Crystal & Symmetry & Theory & ΔEf [eV/atom] & experiment \\
\hline
trisodium arsenide (Na3As) & P6_3/mmc & r2SCAN+rVV10 & -0.54 & formation enthalpy = -205 kJ/mol (single crystal, 298.15 K) \\
NaBaZrTaO6 & P4/nmm & DFT (r2SCAN) & -3.23 & - \\